DFT results

crystal	space group	functional	remark	theoretical band gap [eV]	experiment
titanium diphosphate	Pba2	r2SCAN+rVV10	-	3.89	-
Ga1 In3 O6	R3	HSE06	-	3.06	-
Ge1 Mg4 Pd4 Sb3	P-43m	r2SCAN+rVV10	-	0.00	-
Nd2SnS4	I-42d	r2SCAN	4f levels left out	1.76	-
chalcopyrite magnesium germanium diphosphide	-	DD-RSH-CAM with spin-orbit coupling	-	2.22	MgGeP2 (sphalerite, F-43m): band gap = 2.0 eV
Mg2 O15 Ti5 Zn3	R-3	r2SCAN+U	-	3.69	-
CsSnBi	P3m1	HSE06	-	0.25	-
Nb2 O9 V4	P-3c1	r2SCANh	-	1.48	-
Ag1 Bi1 Ca1 Te3	R3m	HSE06	-	1.04	-
Hf2TiO6	Pbcn	HSE06	-	5.12	-
Al1 Ga1 I3 Tl1	P2_1/m	HSE06	-	1.45	-
LaP	P63/mmc	r2SCAN	-	0.18	-
tantalum oxide triiodide	C2/m	r2SCAN+rVV10	-	1.22	-
O6 Sr2 Ta1 Ti1	I4/m	r2SCAN+D3	-	0.00	-
hafnium(IV) selenide	R-3m	rev-vdW-DF2	without spin-orbit coupling	0.24	HfSe2 (P-3m1): band gap = 1.13 eV
Be2 Ni1 O3	P-4m2	DD-RSH-CAM	-	6.41	-